Simulation summary

[DFT-r2SCAN] MgSnP₂ (Pmc2₁, no. 26): energy of formation = -0.4 eV/atom